Calculated properties

compound	case	method	remark	isotropic ¹⁷O hyperfine constant a_iso [MHz]	smallest-magnitude principal value of the ¹⁷O hyperfine tensor [MHz]	¹⁷O hyperfine principal value (intermediate in magnitude) [MHz]	oxygen-17 principal hyperfine parameter A of largest magnitude [MHz]
amorphous InGaZnO4	O atom (neighbours Ga at 1.90 Å (which has 5 O), Zn at 1.98 Å (5 O), In at 2.10 Å (4 O); H at 2.25 Å; 2.25 Å from the defect) at an O vacancy holding two H (charge +1; as two H on metals; the missing O was bonded to 2 In, 1 Ga and 1 Zn; nearest metals In at 2.1 Å, Zn at 2.2 Å, Ga at 2.3 Å, In at 2.7 Å and Zn at 3.1 Å)	DFT-r2SCAN	a learned potential made the glass; the structure isn't a minimum in HSE06; this form is never the stable one in HSE06	-42.5	-23.4	-24.3	-79.7